Simulation summary

Q: What does EAM (force field) give for L12 Pt3Ni (Pm-3m)?
A: The atomic volume is 13.9 Å^3/atom.

Task: estimate the PBE result for cubic Laves phase CaPd2 (at 1.5 GPa) (remark: without LO-TO splitting).
Answer: highest-frequency Γ mode without LO–TO splitting 248 cm-1

Task: estimate the PBE result for a sheet of InTeI (+3% uniaxial strain along a shortest lattice vector).
Answer: E_strain 3.201 meV per atom and σ_2D (uniaxial, tensile positive) 0.602 N/m

Q: What does PBE+D3(BJ) give for PbZnO2 (P4/nmm) (+2% biaxial strain in the (001) plane)?
A: The lowest zone-center optical phonon frequency (negative if imaginary) is 29.50 cm-1.

Task: estimate the r2SCAN result for Ti3Nb2N5 (Immm) (-1% biaxial strain in the (001) plane) (remark: doubtful).
Answer: E_strain 3.478 meV per atom

Q: What does PET-OMAD-S+D3(BJ) (machine-learned potential) give for TlGaSeTe (P3m1)?
A: The Hill shear modulus is 15.75 GPa, the polycrystalline Young's modulus (Hill) is 40.80 GPa, the elastic stiffness c11 is 56.62 GPa, the elastic stiffness c12 is 26.72 GPa, the elastic stiffness c13 is 19.44 GPa and the elastic stiffness c33 is 54.59 GPa.

Measurements on SnSe2 (CdI2 type (C6), P-3m1) find a smallest direct gap of 1.62 eV (direct transition, optical absorption).
Q: What does HSE06@PBE give for SnSe2 (Ibam, orthorhombic)?
A: The theoretical minimum vertical band gap is 2.358 eV.

Task: estimate the PBE result for FeAg7As4 (C2/c, monoclinic).
Answer: largest on-site spin moment 2.830 μB

Q: What does r2SCAN give for MgCdZn2S4 (P3m1) (P3m1 order with 30% unlike pairs)?
A: The E_form is -1.08 eV/atom.

Task: estimate the SCAN result for GeSi4C4Sn (P3m1, trigonal) (remark: doubtful: it includes the strain energy of another functional's geometry).
Answer: E_form 0.29 eV/atom

Task: estimate the PBEsol result for Ga2Al2AsN3 (Fmm2, orthorhombic).
Answer: crystal density 4.861 g/cc, nearest-neighbor distance averaged over all atoms 1.988 Å, lattice parameter along the a axis 6.749 Å, b 6.843 Å, length of lattice vector c 9.182 Å and mean distance between the nitrogen site and the 4 closest atoms 1.978 Å

Q: What does rSCAN give for Pd3Ag3Sn2 (Pmm2, orthorhombic)?
A: The N(E) within ~0.2 eV of E_F is 0.373 states/eV per atom.

Task: estimate the WC result for HfZrVN3 (P-3m1, trigonal) (P-3m1-type order, 33% pairs of dissimilar atoms) (remark: doubtful: it includes the strain energy of another functional's geometry).
Answer: total-energy difference E − E(ordered P3m1) 0.423 meV per atom

Task: estimate the PET-OMat-S (machine-learned potential) result for SbBP2 (P3m1, trigonal).
Answer: atomic volume 19.0 Å^3/atom

Task: estimate the MACE-MPA-0 (machine-learned potential) result for Cs2Zn3N2Te (P6/mmm, hexagonal) (remark: without LO-TO splitting).
Answer: highest-frequency Γ mode without LO–TO splitting 636 cm-1

Task: estimate the r2SCAN result for Na4RuPtSb4 (C2/m, monoclinic) ([010] axis strained uniaxially by +2.25%).
Answer: N(E) within ~0.2 eV of E_F 0.343 states/eV per atom

Q: What does PET-OMAD-S (machine-learned potential) give for InGaAl2N4 (P-42m, tetragonal) (+1% biaxial (001) strain at constant perpendicular cell length)?
A: The E_strain is 2.806 meV per atom and the mean biaxial stress (tension positive) is 3.692 GPa.

Task: estimate the LDA result for WVGe2 (Pmm2, orthorhombic).
Answer: E_form -0.03 eV/atom

Task: estimate the PBE+U result for Rb2MnNiF6 (R3m, rhombohedral).
Answer: net spin moment 0.20 μB/atom

Task: estimate the PBEsol result for Pb3ZrTi2O9 (P4mm) (-1% biaxial strain in the (001) plane).
Answer: perpendicular strain ε_⊥ along the (001) normal 2.146 %

Q: What does PBEsol give for Ga3Al2P4As (Cm, monoclinic) ([001] axis strained uniaxially by +1%)?
A: The lattice parameter along the a axis is 12.90 Å, the b is 3.880 Å, the length of lattice vector c is 9.608 Å, the crystal density is 3.678 g/cc, the nearest-neighbor distance averaged over all atoms is 2.371 Å and the shortest bond length from P to its first coordination sphere is 2.356 Å.

Task: estimate the r2SCAN result for HfTiN2 (C2/m, monoclinic) ((001) plane strained biaxially by +0.8%).
Answer: lattice parameter along the a axis 10.37 Å, b 3.131 Å, length of lattice vector c 5.385 Å, crystal density 9.814 g/cc, nearest-neighbor distance averaged over all atoms 2.152 Å and shortest bond length from Ti to its first coordination sphere 2.133 Å

Q: What does PET-OMat-S (machine-learned potential) give for Ba2La2MnO6 (I4/mmm)?
A: The lowest zone-center optical phonon frequency (negative if imaginary) is 56.50 cm-1.

Q: What does r2SCAN give for a sheet of PbHgSe2 (+0.75% biaxial strain in its plane)?
A: The effective mass of electrons is 0.06 m_0.